At the PBEsol on HSE06 geometries level, a defect pair of fluorine at the carbon position and a missing silicon atom in 4H-carborundum (4H polytype, charge -2, spin 1/2, on the hexagonal site of Si and the quasi-cubic site of C, about C1 symmetry) shows a net unpaired spin on all carbon atoms combined of 0.90 electrons, a net unpaired spin on all fluorine atoms combined of 0.01 electrons and a net unpaired spin on all silicon atoms combined of 0.08 electrons.